r²SCAN+rVV10 gives Al3NTe3 [Imm2, No. 44] a magnetic moment per atom of 0.00 μB/atom. r²SCAN+rVV10 predicts that Pt2In2Te5 [P6_3/mmc, No. 194] has a magnetic moment per atom of 0.00 μB/atom.